| formula | space group | functional | remark | energy relative to the F-43m order [meV/atom] |
|---|---|---|---|---|
| tetragonal PtPdSi | P4/nmm, tetragonal | DFT-r2SCAN | doubtful: it includes the strain energy of another functional's geometry | 8.018 |
| LiAuSb | P42/mmc | PET-OMat-S (machine-learned potential) | - | 42.53 |
| tetragonal LuPtBi | P4/nmm, tetragonal | PET-OMAD-S (machine-learned potential) | - | 234.8 |
| tetragonal LiCuS | P4$_{2}$/mmc, tetragonal | DFT-PBEsol | - | 22.27 |
| tetragonal InAlSb$_{2}$ | P$\bar{4}$m2, tetragonal | DFT-PBEsol | - | -6.357 |
| LiZnN | P-43m | DFT-PBEsol | doubtful: it includes the strain energy of another functional's geometry | 69.46 |
| tetragonal NaBaHfBiO$_{6}$ | P4/nmm, tetragonal | DFT-r2SCAN | - | -2.371 |
| tetragonal CsRbSCl$_{6}$ | P4/nmm, tetragonal | WC | - | -1.851 |